Task: estimate the RPBE result for interstitial O at the coincidence interface of IrAl(110) with O-terminated α-quartz SiO2(0001) (one solute per 1.27 nm² of interface, lattice-matched at 10:6 surface cells with a 0° twist, mismatch strain of 1.4% and -0.6% taken up by SiO2) (remark: not checked against measurements; an idealized interface, with no sites tried inside the SiO2; the partner has distorted; may depend strongly on the coverage).
Answer: minimum segregation energy over all sites, referenced to an interstitial site in bulk IrAl (negative = attractive) -3.54 eV